crystal, space group, functional, remark, highest spin moment of any atom [μ_B]
FeV2S4, C2/m, HSE06, doubtful: the cell isn't fully relaxed, 3.589